Simulation summary

According to DD-PBE0, vacant O site in amorphous Ga–Zn oxide (Ga:Zn = 1:1) (site-averaged value) (remark: a learned potential made the glass; may be too deep; leaves out levels buried in the valence band, so may be too shallow) has an occupied Kohn–Sham defect level relative to the CBM, q = 0 of -3.29 eV.
According to HSE06, V_O in a-In-Ga-Zn-O (In:Ga:Zn = 5:1:3) (site-averaged value) (remark: a learned potential made the glass; probably too shallow; leaves out levels buried in the valence band, so may be too shallow; some of its traps are shallow in r2SCAN, and may ionise in a larger cell) has an occupied Kohn–Sham defect level relative to the CBM, q = 0 of -0.97 eV.
At the HSE06 level, V_O in a-In-Ga-Zn-O (In:Ga:Zn = 2:3:1) (site-averaged (3 sites), O site coordinated by 2 In + 1 Ga) (remark: a learned potential made the glass; probably too shallow; leaves out levels buried in the valence band; some of its traps are shallow in r2SCAN, and may ionise in a larger cell) shows an occupied Kohn–Sham defect level relative to the CBM, q = 0 of -1.12 eV.
According to HSE06, a V_O filled by one H in amorphous Ga-Zn-O, Ga:Zn = 1:5 (averaged over 5 sites, each with 4 Zn neighbours) (remark: a learned potential made the glass; not checked against measurements; leaves out levels buried in the valence band; some of its traps are shallow in r2SCAN, and may ionise in a larger cell) has an occupied Kohn–Sham defect level relative to the CBM, q = -1 of -0.77 eV.
At the HSE06 (relaxed in HSE06) level, a V_O filled by one H in amorphous Ga-Zn-O, Ga:Zn = 2:1 (site-averaged value) (remark: a learned potential made the glass; not checked against measurements; leaves out levels buried in the valence band, so may be too shallow; some of its traps are shallow in r2SCAN, and may ionise in a larger cell) shows an occupied Kohn–Sham defect level relative to the CBM, q = -1 of -1.75 eV.
According to HISS, interstitial hydrogen in amorphous indium gallium oxide (In:Ga = 1:1) (site-averaged value) (remark: a learned potential made the glass; not checked against measurements; leaves out levels buried in the valence band, so may be too shallow; some of its traps are shallow in r2SCAN, and may ionise in a larger cell) has a filled Kohn-Sham defect level relative to the conduction band minimum (charge -1, as a hydroxyl beside two trapped electrons) of -1.59 eV.
At the HSE06 level, interstitial H in amorphous In-Zn oxide (In:Zn = 5:1) (mean over sites) (remark: a learned potential made the glass; not checked against measurements; leaves out levels buried in the valence band, so may be too shallow; some of its traps are shallow in r2SCAN, and may ionise in a larger cell) shows a filled Kohn-Sham defect level relative to the conduction band minimum (charge -1, as a hydroxyl beside two trapped electrons) of -0.49 eV.
According to HSE06, O-site vacancy in the amorphous phase of InGaZnO4 (site-averaged (3 sites), O site coordinated by 2 In + 1 Ga) (remark: a learned potential made the glass; probably too shallow; leaves out levels buried in the valence band; some of its traps are shallow in r2SCAN, and may ionise in a larger cell) has an occupied Kohn–Sham defect level relative to the CBM, q = 0 of -1.48 eV.
According to HSE06, vacant O site in amorphous In–Zn oxide (In:Zn = 1:3) (site-averaged value) (remark: a learned potential made the glass; probably too shallow; leaves out levels buried in the valence band, so may be too shallow; some of its traps are shallow in r2SCAN, and may ionise in a larger cell) has an occupied Kohn–Sham defect level relative to the CBM, q = 0 of -0.84 eV.
According to DD-PBE0, V_O in a-In-Ga-Zn-O (In:Ga:Zn = 3:1:2) (site-averaged value) (remark: a learned potential made the glass; may be too deep; leaves out levels buried in the valence band, so may be too shallow; some of its traps are shallow in r2SCAN, and may ionise in a larger cell) has an occupied Kohn–Sham defect level relative to the CBM, q = 0 of -1.71 eV.
According to HSE06 (relaxed in HSE06), hydrogen interstitial defect in amorphous In-Ga-Zn oxide of metal composition In:Ga:Zn = 3:2:1 (site-averaged value) (remark: a learned potential made the glass; not checked against measurements; leaves out levels buried in the valence band, so may be too shallow; some of its traps are shallow in r2SCAN, and may ionise in a larger cell) has a filled Kohn-Sham defect level relative to the conduction band minimum (charge -1, as a hydroxyl beside two trapped electrons) of -0.88 eV.
At the HSE06 level, one H atom captured in an O vacancy in a-InGaZnO_x (In:Ga:Zn = 1:1:4) (site-averaged (3 sites) with 1 Ga + 2 Zn in the surrounding shell) (remark: a learned potential made the glass; not checked against measurements; leaves out levels buried in the valence band; some of its traps are shallow in r2SCAN, and may ionise in a larger cell) shows an occupied Kohn–Sham defect level relative to the CBM, q = -1 of -0.80 eV.
At the HSE06 level, V_O in a-In-Ga-Zn-O (In:Ga:Zn = 1:1:2) (site-averaged (3 sites), O site coordinated by 1 Ga + 2 Zn) (remark: a learned potential made the glass; probably too shallow; leaves out levels buried in the valence band; some of its traps are shallow in r2SCAN, and may ionise in a larger cell) shows an occupied Kohn–Sham defect level relative to the CBM, q = 0 of -1.59 eV.
According to HSE06, V_O in a-In-Ga-Zn-O (In:Ga:Zn = 1:3:2) (O-site coordination 1 In + 1 Ga + 2 Zn, mean of 3 sites) (remark: a learned potential made the glass; probably too shallow; leaves out levels buried in the valence band) has an occupied Kohn–Sham defect level relative to the CBM, q = 0 of -1.76 eV.
At the HSE06 (relaxed in HSE06) level, interstitial hydrogen in amorphous indium gallium oxide (In:Ga = 1:2) (site-averaged value) (remark: a learned potential made the glass; not checked against measurements; leaves out levels buried in the valence band, so may be too shallow; some of its traps are shallow in r2SCAN, and may ionise in a larger cell) shows a filled Kohn-Sham defect level relative to the conduction band minimum (charge -1, as a hydroxyl beside two trapped electrons) of -1.36 eV.
According to HISS, hydrogen interstitial defect in amorphous In-Ga-Zn oxide of metal composition In:Ga:Zn = 10:1:1 (site-averaged value) (remark: a learned potential made the glass; not checked against measurements; leaves out levels buried in the valence band, so may be too shallow; some of its traps are shallow in r2SCAN, and may ionise in a larger cell) has a filled Kohn-Sham defect level relative to the conduction band minimum (charge -1, as a hydroxyl beside two trapped electrons) of -0.99 eV.